Formula	Symmetry	Theory	Formation energy [eV/atom]
cubic WTa	Pm-3m, #221	PBE	-0.09